Simulation summary

crystal, system, method, remark, result
gas-phase ion-pair formation e⁻ + 1-C4H8 → CH3CHCHCH2⁺ + H⁻ + e⁻, parent molecule: 1-butene, ωB97M-V//ωB97X-D3(BJ), not checked against measurements, minimum energy thermochemically required for the reaction at 0 K 10.10 eV
"I-doped ZnO (P63mc, 2.78% of O sites substituted, 1.2×10²¹ cm⁻³)", "regularly spaced neutral dopants, constrained to the pristine r2SCAN cell, no SO coupling", TASK on r2SCAN geometries, the same calculation in HSE06 missed its lab check, "theoretical bandgap shift of the undoped host with the same number of added electrons and a uniform compensating background -0.068 eV; absorption-edge upshift ΔE (undoped host + jellium, same electron concentration n) 1.225 eV; optical effective mass m*_opt of the dopant-free host with as many extra electrons and a uniform neutralizing background 0.458 mₑ; unscreened ω_p of the jellium-compensated pristine host at equal electron concentration 1.88 eV"